According to DFT (r2SCAN), BNbNi (Cmcm, no. 63) has a closest B–B contact distance of 1.79 Å, a nearest-neighbour bond length d(Ni–B) of 2.25 Å and a nearest-neighbour bond length d(Nb–B) of 2.40 Å.